Simulation summary

With RPBE//rev-vdW-DF2, we obtain for AlCl3 adsorbed on Al/Ni-terminated NiAl(110) precovered with 3.7 (Cp) per nm² (1.64 nm² cell) (remark: the same calculation in rev-vdW-DF2 missed its lab check on clean surfaces; an adsorbed state may be short-lived; the clean surface's cell may differ in width; it binds differently on the clean surface) an adsorption energy difference from the bare surface (positive if weaker) of 0.35 eV.
With HSE06, we obtain for C on B's site next to C on B's site in BN in F-43m (charge -1, spin 1/2, about C1 symmetry, nucleus: B with 4 N at 1.53 to 1.56 Å, 2.5 Å from the atom with the most spin) (remark: this charge is never the stable one; in a test radical the isotropic part was over 25% off the all-electron value) a principal ¹¹B hyperfine coupling constant of smallest magnitude of 14.6 MHz, an intermediate-magnitude principal value of the ¹¹B hyperfine tensor of 15.0 MHz, a boron-11 HFC principal value (largest in magnitude) of 20.0 MHz and a core contribution to A_iso(¹¹B) of -1.03 MHz.
With PBEsol on r2SCAN geometries, we obtain for vacancy-mediated chromium diffusion in cubic intermetallic RuAl in Pm-3m, cubic (on the Al sublattice, in a pair with one Al vacancy) (remark: the same calculation in r2SCAN missed its lab check; the vacancy wasn't relaxed in its final electronic state) an extrinsic diffusion activation energy (fixed vacancy concentration) of 3.51 eV.
Calculations on the Ag_Zn defect in cubic Zn₄SeS₃ in P-43m, cubic (chemically ordered alloy) with r2SCAN yield a shortest Ag–S separation, defect charge 0 of 2.46 Å, a Δr(Ag) from the lattice site, q = 0 of 0.10 Å, a shortest Ag–S separation, defect charge -1 of 2.49 Å and a Δr(Ag) from the lattice site, q = -1 of 0.13 Å.
With LAK on r2SCAN geometries, we obtain for a Ga atom (bonded to 4 O; 3.00 Å from the defect) at interstitial H (charge -1; as a hydroxyl; nearest metals Zn at 2.3 Å, Zn at 2.4 Å, Ga at 2.7 Å, Zn at 2.9 Å and Ga at 3.0 Å) in a-InGaZnO (In:Ga:Zn = 2:1:3) (remark: such values missed their lab check; a learned potential made the glass; it may ionize in a larger cell; metals trap two of the electrons, and in HSE06 such forms are almost never as stable as charge +1) a gallium-71 quadrupolar coupling C_Q of 13.5 MHz.
Calculations on isolated Au_ad on Ti(0001) (biaxial tension, ε = 1.5%) with transition-state theory on PBEsol (remark: not checked against measurements; only a scale, as the barrier is under 3 kT) yield a jump rate per path along the easiest diffusion direction at 250 °C of 1.4e+11 s⁻¹ and a jump rate per path along the easiest diffusion direction at 400 °C of 2.4e+11 s⁻¹.
With PBEsol on r2SCAN+rVV10 geometries, we obtain for a shorted capacitor of polar (Pca21) Hf0.5Zr0.5O2 (001) between W(110) electrodes (8 cation planes thick, ordered alloy, bcc W strained to fit the film, abrupt single-domain model, polarization counted from cubic fluorite, with Mo in place of the metal of the electrode's first plane at its top interface, polarized away from the top interface) (remark: not checked against measurements) a modification-induced shift of the top electron barrier height relative to the unmodified interface of 0.06 eV.
Calculations on the Heᵢ defect in cubic Ta in Im-3m, cubic (He at its preferred site, with 4 Ta in its coordination shell) with r2SCAN yield a He vibrational energy ħω (lowest of three modes, frozen host lattice) of 59 meV, a He vibrational energy ħω (middle of three modes, frozen host lattice) of 61 meV and a vibrational quantum hν of He in a rigid host (stiffest of three modes) of 61 meV.
With LC-ωPBE-D3(BJ)/SMD//B3LYP-D4 with no outer waters, we obtain for the aqueous conversion of [Ti(C2H3O2)2(OH)3]⁻ (distorted octahedral, singlet, ligand bound by 3 carboxyl O) to [TiO(C2H3O2)2(OH)(H2O)2]⁻ (octahedral, singlet, ligand bound by 2 carboxyl O) (balanced by liquid water; ligand, in any protonation state: acetate) (remark: not checked against measurements) a standard-state Gibbs free energy change (25 °C) of 13.2 kJ/mol.
Calculations on an O atom (in OH; bonded to H, and to 3 Rh of the surface) of the adsorbed product of the step H2O → OH* + H* (H2O dissociates at a bond to H) on adsorbate-free Rh(111) (coverage 1.01 × 10¹⁴ cm⁻²) with r2SCAN on r2SCAN+rVV10 geometries (remark: the product may have lower forms) yield a Bader charge on O in the ground state of -1.15 e, a Bader charge on core-ionised O, counting the hole's positive charge of -1.01 e and a ΔN_Bader of the adsorbate (core-hole state minus ground state, overestimates charge transfer) of 0.53.
With HSE06, we obtain for the V_O–Zn_Al pair in sapphire (Al₂O₃) (ground-state structure at each charge state q) (remark: not checked against measurements) a relaxation volume at charge +1, Fermi level at the top of the valence band of 5.8 Å3, a relaxation volume of the defect with charge +1, electron chemical potential at the CBM of 14.1 Å3, a slope of defect formation energy vs. (001) biaxial tensile strain, charge state +1, Fermi level at VBM of -78 meV/%, a strain derivative of the defect formation energy for uniaxial stress along [100] (tensile strain positive), charge state +1, E_F at the VBM, minimum over defect orientations of -56 meV/% and a maximum strain derivative of the defect formation energy over orientations, uniaxial tension along [100], charge state +1, Fermi level at the VBM of 18 meV/%.
Calculations on the etch step (*O)2SiF2 + Cl2(g) → (*O)SiClF2 + *OCl (Cl2 breaking the Si-O back bond; once the site has reacted with 1 HF) on amorphous SiO2 with 1.4 free OH per nm² (at the Si that starts bonded to F at 1.58, F at 1.58, O at 1.59 and O at 1.61 Å, whose 1.61 Å bond breaks, 1.45 nm² cell) with r2SCAN+rVV10 (remark: one patch of a glass that a learned potential made; one site of one small amorphous model; the surface is metastable, as it has a lower form) yield a vacuum-aligned HOMO level of the starting slab of -8.19 eV and a lowest unoccupied orbital energy of the initial slab on the absolute vacuum scale of -2.19 eV.
Calculations on the gas-phase dissociative ionization e⁻ + HfF4(C2H4) → HfF4⁺ + C2H4 + 2 e⁻ with CCSD(T)//ωB97X-D3(BJ) (remark: not checked against measurements) yield a thermodynamic threshold energy at 0 K of 14.66 eV.
With HSE06 on r2SCAN geometries, we obtain for a Ga atom (bonded to 4 O; to 5 O without the defect; 3.84 Å from the defect) at an O vacancy (charge 0; the missing O was bonded to 4 Ga; nearest metals Ga at 1.2 Å, Ga at 1.7 Å, Ga at 2.2 Å, Ga at 2.5 Å and Ga at 3.5 Å) in amorphous Ga₂O₃ (remark: such values missed their lab check; a learned potential made the glass) a gallium-71 quadrupolar coupling C_Q of 23.4 MHz.
Calculations on the O_C–C_Si pair in 3C-SiC (3C polytype, charge +1, spin 1/2, about C3v symmetry, nucleus: Si with 4 C at 1.87 to 1.94 Å, 3.05 Å from the atom with the most spin, mean of 6 alike) with HSE06 (remark: the isotropic part lacks core polarization) yield a Fermi-contact hyperfine coupling a for silicon-29 of -14.2 MHz and an anisotropic ²⁹Si hyperfine constant b (A∥ = a + 2b) of -2.08 MHz.
Calculations on gaseous CrCl2 (name: chromium dichloride) with binary-encounter-Bethe (BEB) theory on Hartree-Fock orbitals with an ωB97M-V threshold (remark: not checked against measurements) yield a total electron-impact ionization cross section Q_ion(12 eV) of 0.131 Å².
With PBEsol ΔSCF on HSE06+D3(BJ) geometries, we obtain for a Hf atom (bonded to 4 O at 1.94 to 2.16 Å, 1 H at 2.17 Å and 1 Se at 3.26 Å; bonded to the added H; 1.5 Å into the amorphous HfO2 from the interface) at an O vacancy with added H (charge +1; 1.9 Å into the amorphous HfO2 from the interface) in a stack of single-layer WSe₂ with an amorphous HfO₂ overlayer (remark: atoms' shifts narrowly missed their lab check; one small model of the interface; the frozen core made Hf's shifts 21% too large in test molecules) a Hf 4f chemical shift from the average binding energy in the bulk-like region of the amorphous HfO₂ in the absence of the defect of 0.34 eV, an initial-state component of the Hf 4f binding-energy shift, referenced to the average peak position inside the pristine a-HfO₂ of 0.64 eV and a ΔBE(Hf 4f), final-state component, w.r.t. avg. BE inside defect-free a-HfO₂ of -0.30 eV.
With r2SCAN, we obtain for TiO2 in I41/amd (anatase structure, in tension along [110], other stresses relaxed) (remark: past the first instability in r2SCAN) a lowest vibrational frequency of a small supercell strained 7.5% in tension (rigid translations removed, imaginary shown as negative) of -0.97 THz, a lowest vibrational frequency of a small supercell strained 10% in tension (rigid translations removed, imaginary shown as negative) of -2.72 THz, a lowest vibrational frequency of a small supercell strained 15% in tension (rigid translations removed, imaginary shown as negative) of -6.55 THz, a lowest vibrational frequency of a small supercell strained 22.5% in tension (rigid translations removed, imaginary shown as negative) of -9.98 THz and a lowest vibrational frequency of a small supercell strained 35% in tension (rigid translations removed, imaginary shown as negative) of -13.55 THz.
With r2SCAN-D4//ωB97X-D3(BJ), we obtain for the gas-phase protolysis Ta(CH3)2Cl3 + HCl → Ta(CH3)Cl4 + CH4 (remark: the same calculation in ωB97M-V missed its lab check on activation energies) a H(TS) − H(separated reactants) at 298 K on the singlet (S = 0) surface of 15.5 kJ/mol.
With DD-PBE0 on HSE06 geometries, we obtain for the Hf_Zr–Al_Zr pair in monoclinic ZrO₂ (charge state 0, total spin 1/2, approximate point group C1) (remark: a lower, rearranged state exists) a N↑ − N↓ summed over all Al atoms of -0.01 electrons, a N↑ − N↓ summed over all Hf atoms of 0.00 electrons, a N↑ − N↓ summed over all O atoms of 1.03 electrons and a N↑ − N↓ summed over all Zr atoms of -0.03 electrons.
With rev-vdW-DF2, we obtain for an ordered monolayer of the carboxylic acid C13H23F3O2 (R-COOH → RCOO* + ½ H2, R = 12,12,12-trifluorododecyl) on bare Ni(111) substrate (3.21 molecules/nm², 1 per cell) (remark: not checked against measurements; uncertain by about 0.2 μB) a Δμ_spin of the ferromagnetic slab (coated − uncoated) of 0.1 μB per molecule.
With HSE06-D3(BJ)//r2SCAN+rVV10 with a ωB97M-V cluster correction, we obtain for the etch step (*Ge)2(*GeH)Ge(NH2) + H2O(g) → (*Ge)2Ge(NH2)(OH) + *GeH2 (H2O breaking the Ge-Ge dimer bond) on Ge(100)-(2×1), with one H on each dimer atom (1.28 nm² cell) (remark: r2SCAN+rVV10 missed its lab check on barriers) a forward barrier from the adsorbed state of 1.36 eV, an E_TS (relative to separated reactants) of 0.96 eV and a ΔE‡_rev of 1.16 eV.
With LAK on r2SCAN geometries, we obtain for an In atom (bonded to 6 O; 3.97 Å from the defect) at interstitial H (charge -1; as H on metal; nearest metals Ga at 1.5 Å, Ga at 2.2 Å, Ga at 2.6 Å, Ga at 3.2 Å and Ga at 3.3 Å) in amorphous oxide of In and Ga in the atomic ratio 1:5 (remark: such values missed their lab check, which had only other elements; a learned potential made the glass; usually not the lowest form at this charge) a ¹¹⁵In nuclear quadrupole coupling constant (C_Q) of 210 MHz.
Calculations on an In atom (neighbours O at 2.02, 2.12, 2.15, 2.17 and 2.20 Å; nearest metal In at 3.17 Å; 2.36 Å from the defect) at an O vacancy (charge +2; the missing O was bonded to 4 In; nearest metals In at 2.2 Å, In at 2.2 Å, In at 2.4 Å, In at 2.4 Å and In at 3.0 Å) in amorphous In-Zn oxide (In:Zn = 5:1) with r2SCAN (remark: not checked against measurements; a learned potential made the glass; without the cell's charged background, about 0.2 eV higher per unit of positive charge; with the core hole its sign may differ) yield an initial-state indium 1s core-electron binding energy minus its mean value in the film without defects of -0.08 eV and an In 1s binding energy shift in the initial-state approximation, relative to the same atom without the defect of 0.28 eV.
Calculations on the reaction Al(CH3)2Cl* → Al(CH3)Cl* + CH3* on Al-terminated θ-CuAl2(001) precovered with 1.1 iPr-amd per nm² (1.83 nm² cell, iPr-amd: N,N'-diisopropylacetamidinate) with RPBE//rev-vdW-DF2 (remark: the clean surface's cell may differ in width) yield a difference in gas-referenced transition-state energy between the covered and clean surfaces (covered − clean) of 0.52 eV.
With r2SCAN, we obtain for diamond (Fd-3m) with Sb on 3.12% of the C sites (5.5×10²¹ cm⁻³) (periodic array of neutral dopants, at the undoped r2SCAN lattice, no spin-orbit coupling) (remark: the same calculation in HSE06 missed its lab check) an optical effective mass of the undoped host in the rigid-band approximation at the same electron concentration of 0.467 m_e and a rigid-band unscreened plasma energy of the pristine host at equal electron density of 4.05 eV.
With TASK, we obtain for interstitial O near the interface of Al2O3 on cation-terminated In0.5Ga0.5As(001) (0.8 Å into the In0.5Ga0.5As from interface 2, the lower cation-terminated (001) face of In0.5Ga0.5As against Al2O3, bonded to 1 As + 1 In at charge 0, bonded to 1 Ga + 2 In at charge -2) (remark: one site in one model; the same calculation in HSE06 missed its lab check) a Hubbard U of the defect level, U_eff, with q = -1 as the middle charge state of -1.82 eV.
Calculations on the dissociation of adsorbed HCOOH into adsorbed HCOO and H on Ru(0001) with 1.3 preadsorbed Cp ligands per nm² (lateral cell area: 1.59 nm²) with RPBE//rev-vdW-DF2 (remark: not checked against measurements) yield a reaction energy for separately adsorbed reactants and products of -1.00 eV.
Calculations on an O atom (bonded to 3 Ga at 1.81 to 1.92 Å) in amorphous oxide of Ga and Zn in the atomic ratio 2:1 (defect-free quenched configuration #7) with LAK on r2SCAN geometries (remark: such values missed their lab check; a learned potential made the glass) yield a C_Q (e²qQ/h) of ¹⁷O of 5.00 MHz.
Calculations on La on Hf's site next to S on O's site in monoclinic HfO2 in P21/c (in its lowest form at each charge) with HSE06 (remark: not checked against measurements) yield a relaxation volume at charge +1, Fermi level at the top of the valence band of 19.3 Å3, a relaxation volume of the defect with charge +1, electron chemical potential at the CBM of 19.4 Å3, a slope of defect formation energy vs. (001) biaxial tensile strain, charge state +1, Fermi level at VBM of -488 meV/% and a strain derivative of the defect formation energy under uniaxial tension along [100], charge state +1, Fermi level at the VBM of -138 meV/%.
With HSE06, we obtain for a Hf atom (bonded to 6 O at 2.00 to 2.31 Å and 1 F at 2.66 Å; bonded to the added F; 3.1 Å into the amorphous HfO2 from the interface) at an O vacancy with added F (charge +1; 0.5 Å into the amorphous HfO2 from the interface) in a stack of HfO₂ layer on the (001) surface of silicon (remark: one small model of the interface) a Hf IAO charge (ground state) of 1.53 e.
Calculations on the etch step (*N)2SiF2 + HF(g) + NH3(g) → (*N)SiF3 + *NH + NH3(g) (HF breaking the Si-N back bond, with NH3 as the proton's relay; once the site has reacted with 1 HF) on (10-10) surface of β-Si₃N₄ with 4.5 NH₂ nm⁻² and 4.5 NH nm⁻² (A = 1.32 nm² per surface cell) with RPBE//r2SCAN+rVV10 (remark: not checked against measurements; a proton is already shared or passed in the adsorbed state) yield a total binding energy of the two co-adsorbed molecules before reaction (negative if bound) of -0.68 eV.